Simulation summary

Sc4Ni3PtCu4Sn4 (P-43m) by r2SCAN => formation energy per atom -0.52 eV atom⁻¹
GaZnAg₃Mg (P2₁/m) by PET-OMAD-S (machine-learned potential) => formation energy per atom -0.10 eV atom⁻¹
CoNiGeSi (Pmm2) by PET-OMat-S (machine-learned potential) (remark: doubtful: it relaxed to a cell whose proportions differ from the given one's by over 8%) => formation energy per atom -0.27 eV atom⁻¹
CuRh₈ (I4/mmm) by r2SCAN+D3(BJ) => formation energy per atom 0.06 eV atom⁻¹
La5GdPtMg2 (Amm2) by PET-OMat-S (machine-learned potential) => formation energy per atom -0.28 eV atom⁻¹
Hf₂ScN₃ (P3̄m1) by r2SCAN => formation energy per atom -2.04 eV atom⁻¹
A15 PtTa₃ by HSE06 => formation energy per atom -0.51 eV atom⁻¹
ZnFeTi₄ (P4/mmm) by PBEsol => formation energy per atom -0.24 eV atom⁻¹
ordered Cs₀.₅Rb₀.₅LaO₂ (P6̄m2) by HSE06 => formation energy per atom -2.63 eV atom⁻¹
ordered Cu₂MgSi₀.₅Ge₀.₅S₄ (Amm2) by LDA (remark: doubtful: it includes the strain energy of another functional's geometry) => formation energy per atom -0.73 eV atom⁻¹
Al₈LaCa₃ (R3m) by MACE-MPA-0 (machine-learned potential) => formation energy per atom -0.38 eV atom⁻¹
Fe₂MnTi₃ (P4/mmm) by SevenNet-l3i5 (machine-learned potential) => formation energy per atom -0.47 eV atom⁻¹
V2CrS6 (C2/m) by HSE06+D3(BJ) (remark: doubtful: it includes the strain energy of another functional's geometry) => formation energy per atom -0.98 eV atom⁻¹
Ta₃Ge₂ (P4/mbm) by WC (remark: doubtful: it includes the strain energy of another functional's geometry) => formation energy per atom -0.33 eV atom⁻¹
FeMnLa₃Sb₃O₁₄ (R3̄m) by r2SCAN => formation energy per atom -2.48 eV atom⁻¹
ordered Hf₀.₅Zr₀.₅Re₂ (P6₃mc) by vdW-DF-C09 (remark: doubtful: it includes the strain energy of another functional's geometry) => formation energy per atom -0.35 eV atom⁻¹